When monolayer WSe2 on TaC(100) is calculated with r²SCAN+rVV10, the unrelaxed work of separation is 0.574 J/m², the spacing is 3.158 Å, the work function of the contact is 3.633 eV and the change of vacuum level on adding the sheet is 0.205 eV.
When the 1T-TaS2/single-layer antimonene junction is calculated with r²SCAN+rVV10, the unrelaxed work of separation is 0.280 J/m², the spacing is 3.309 Å, the work function of the contact is 5.195 eV and the change of vacuum level on adding the sheet is -0.442 eV.
When monolayer BiOBr on Pt(100) is calculated with r²SCAN+rVV10, the unrelaxed work of separation is 0.712 J/m², the spacing is 2.603 Å, the work function of the contact is 5.829 eV and the change of vacuum level on adding the sheet is -1.183 eV.
We ran r²SCAN+rVV10 on monolayer Bi2Se3 on VN(100) and found that its unrelaxed work of separation is 0.545 J/m², its spacing is 2.976 Å, its work function of the contact is 3.789 eV and its change of vacuum level on adding the sheet is 0.773 eV.
We ran r²SCAN+rVV10 on the As(0001)/single-layer PdSe2 junction and found that its unrelaxed work of separation is 0.304 J/m², its spacing is 3.007 Å, its work function of the contact is 4.552 eV and its change of vacuum level on adding the sheet is 0.075 eV.
When the Ru(10-11)/single-layer SnSe2 junction is calculated with r²SCAN+rVV10 (remark: the sheet didn't stay whole), the unrelaxed work of separation is 5.804 J/m², the spacing is 1.653 Å, the work function of the contact is 5.006 eV and the change of vacuum level on adding the sheet is 0.373 eV.
When the Mo(100)/single-layer BiOCl junction is calculated with r²SCAN+rVV10, the unrelaxed work of separation is 1.003 J/m², the spacing is 2.28 Å, the work function of the contact is 4.000 eV and the change of vacuum level on adding the sheet is 0.150 eV.
When monolayer antimonene on As(0001) is calculated with r²SCAN+rVV10, the unrelaxed work of separation is 0.235 J/m², the spacing is 3.429 Å, the work function of the contact is 4.360 eV and the change of vacuum level on adding the sheet is -0.200 eV.
We ran r²SCAN+rVV10 on the Cu(111)/single-layer Bi2Se3 junction and found that its unrelaxed work of separation is 1.063 J/m², its spacing is 2.239 Å, its work function of the contact is 4.970 eV and its change of vacuum level on adding the sheet is -0.338 eV.
We ran r²SCAN+rVV10 on the Pt3Sn(111)/single-layer HfS2 junction and found that its unrelaxed work of separation is 0.674 J/m², its spacing is 2.696 Å, its work function of the contact is 5.190 eV and its change of vacuum level on adding the sheet is 0.041 eV.
We ran r²SCAN+rVV10 on the In(001)/single-layer BiOBr junction and found that its unrelaxed work of separation is 0.266 J/m², its spacing is 3.40 Å, its work function of the contact is 4.077 eV and its change of vacuum level on adding the sheet is 0.392 eV.
When the Ca2N/single-layer WSSe (S side down) junction is calculated with r²SCAN+rVV10, the unrelaxed work of separation is 1.664 J/m², the spacing is 2.548 Å, the work function of the contact is 3.566 eV and the change of vacuum level on adding the sheet is 0.401 eV.
We ran r²SCAN+rVV10 on the Td-WTe2/single-layer SnO junction and found that its unrelaxed work of separation is 0.204 J/m², its spacing is 3.728 Å, its work function of the contact is 4.697 eV and its change of vacuum level on adding the sheet is -0.022 eV.
We ran r²SCAN+rVV10 on monolayer MoS2 on RhTe2 and found that its unrelaxed work of separation is 0.335 J/m², its spacing is 3.316 Å, its work function of the contact is 5.159 eV and its change of vacuum level on adding the sheet is -0.142 eV.
We ran r²SCAN+rVV10 on the Cu(110)/single-layer MoSSe (S side down) junction and found that its unrelaxed work of separation is 1.162 J/m², its spacing is 2.135 Å, its work function of the contact is 4.473 eV and its change of vacuum level on adding the sheet is -0.374 eV.
When the CoSi2(111)/single-layer SnSe junction is calculated with r²SCAN+rVV10 (remark: the sheet didn't stay whole), the unrelaxed work of separation is 1.034 J/m², the spacing is 2.433 Å, the work function of the contact is 5.291 eV and the change of vacuum level on adding the sheet is -0.850 eV.